First-principles data

When the second transition state in the aqueous cleavage of the In-O bond of In(OH)2(H2O)-OSn(OH)3 (a cluster model of an oxide of In, Ga, Zn or Sn, such as IGZO or ITO) by HF (3 further explicit waters, etchant at 1 mol/L, a path on which the metal first binds the new group; at this point: In-O breaks) is calculated with ωB97M-V/SMD//B3LYP-D4, the Wiberg bond order between the central In and the leaving O is 0.08, the IAO-derived charge of the indium center is 1.64 e and the IAO charge on the leaving O is -0.89 e. We ran r²SCAN on r²SCAN+rVV10 geometries on a Si atom (bonded to 2 F, and to O of the surface) of intact adsorbed SiF2 on α-cristobalite SiO2(101) with 4.9 single silanols per nm² (coverage 0.61 per nm²) (remark: at best metastable, as a reacted form is lower) and found that its ground-state partial charge on Si from Bader analysis is 1.73 e, its final-state Bader charge of Si, including the core-hole charge is 2.17 e and its adsorbate Bader electron gain in the core-hole state (overstates charge transfer) is 0.24. When Nb at the Σ5 (210)[001] symmetric tilt grain boundary in bcc Mo (one solute atom per 0.89 nm²) is calculated with DFT (PBEsol) (remark: only its sign in r2SCAN was checked against measurements), the Rice-Wang embrittlement energy per solute atom, signed negative for embrittlers and positive for cohesion enhancers, solute not redistributed after cleavage is 0.04 eV. When an extra Ru atom in amorphous Ga2O3 (charge +3, mean over cells' lowest sites) is calculated with DFT (r2SCAN) (remark: a learned potential made the glass), the atoms-in-molecules (AIM) charge on Ru is 1.50 e and the N↑ − N↓ is 1 Bohr magnetons. When an O atom (bonded to 1 In, 1 Ga and 1 Zn; to 2 In, 1 Ga and 1 Zn without the defect; 3.03 Å from the defect) at interstitial H (charge +1; as a hydroxyl; nearest metals Ga at 2.5 Å, Ga at 2.5 Å, Zn at 2.6 Å, In at 2.9 Å and In at 3.2 Å) in amorphous InGaZnO4 of low density (4.75 g/cm³) is calculated with DFT (r2SCAN) (remark: not checked against measurements; a learned potential made the glass; the structure isn't a minimum in HSE06; without the cell's charged background, about 0.2 eV higher per unit of positive charge; with the core hole its sign may differ), the O 1s binding energy shift without final-state effects, relative to the O average in the defect-free film is 0.31 eV and the defect-induced initial-state shift in the O 1s binding energy of the same atom is -0.13 eV. When an In atom (bonded to 5 O at 2.08 to 2.23 Å) in amorphous In-Ga-Zn oxide (In:Ga:Zn = 3:1:2) (defect-free, quenched sample 4) is calculated with DFT (r2SCAN) (remark: such values missed their lab check, which had only other elements; a learned potential made the glass; the sign means little, as η is near 1), the ¹¹⁵In NQCC (C_Q) is -142 MHz and the electric-field-gradient (EFG) asymmetry η is 0.93. We ran DFT (r2SCAN) on Mo replacing La in hexagonal lanthana (remark: the spin is unsure) and found that its Mo local moment for q = +2 (PAW sphere) is 0.83 Bohr magnetons, its Mo local moment for q = +1 (PAW sphere) is 1.59 Bohr magnetons, its Mo local moment for q = -1 (PAW sphere) is 3.07 Bohr magnetons, its Mo local moment for q = -2 (PAW sphere) is 2.46 Bohr magnetons and its Mo local moment for q = -3 (PAW sphere) is 1.83 Bohr magnetons. When the bcc Fe Σ25(710)[001] symmetrical tilt grain boundary is calculated with DFT (r2SCAN) (remark: not checked against measurements; r2SCAN probably overstates its magnetism), the W_sep (to plain, relaxed crystal faces) is 3.78 J/m².